{"formula": "Mn3Pt", "sg": "No. 223", "experiment": "Mn3Pt (Pm-3m): bulk modulus = 111 GPa", "xc": "SevenNet-l3i5 (machine-learned potential)", "bulk elastic modulus [GPa]": 121}
{"formula": "RuBi2", "sg": "No. 58", "xc": "PET-OMat-S (machine-learned potential)", "bulk elastic modulus [GPa]": 91}
{"formula": "ordered HfGa0.75Al0.25", "sg": "No. 25", "xc": "DFT (r2SCAN)", "bulk elastic modulus [GPa]": 128}
{"formula": "VNi8", "sg": "No. 139", "xc": "PET-OMat-S (machine-learned potential)", "bulk elastic modulus [GPa]": 204}
{"formula": "WIr5", "sg": "Amm2", "xc": "PET-MAD-S 1.6 (machine-learned potential)", "bulk elastic modulus [GPa]": 274}
{"formula": "LiAgPb2S3", "sg": "No. 8", "case": "on the lattice of NaLiPb2S3", "xc": "DFT (r2SCAN)", "bulk elastic modulus [GPa]": 22}
{"formula": "Sc4IrCo3", "sg": "P4/mmm", "xc": "SevenNet-l3i5 (machine-learned potential)", "bulk elastic modulus [GPa]": 136}
{"formula": "Ga6N4PAs", "sg": "No. 156", "xc": "SevenNet-0 (machine-learned potential)", "remark": "doubtful: it relaxed to a cell whose proportions differ from the given one's by over 8%", "bulk elastic modulus [GPa]": 109}
{"formula": "K4NiO4", "sg": "C2/m", "xc": "PET-OMat-S (machine-learned potential)", "bulk elastic modulus [GPa]": 28}
{"formula": "Zn2GePbP4", "sg": "No. 82", "xc": "SevenNet-0 (machine-learned potential)", "bulk elastic modulus [GPa]": 56}
{"formula": "CaCd2S3", "sg": "C2/m", "case": "on the lattice of CaMg2S3", "xc": "DFT (PBEsol)", "bulk elastic modulus [GPa]": 105}
{"formula": "Ca2Se3", "sg": "P-1", "xc": "DFT (PBEsol)", "bulk elastic modulus [GPa]": 46}